Simulation summary

At the r2SCAN, from the Fermi surface level, LiTi<sub>4</sub>N<sub>5</sub> (lithium titanium nitride) [I4/m] shows a direction-averaged plasma frequency of 4.67 eV. At the r2SCAN, from the Fermi surface level, MnCoAl<sub>5</sub> intermetallic [P4/mmm] shows a direction-averaged plasma frequency of 5.13 eV. At the r2SCAN, from the Fermi surface level, Rh<sub>5</sub>Ga<sub>2</sub>Si (rhodium gallium silicide) [Pbam] shows a direction-averaged plasma frequency of 2.80 eV. According to r2SCAN, from the Fermi surface, Ni<sub>4</sub>Si (nickel silicide) [I4/m] has a direction-averaged plasma frequency of 4.49 eV.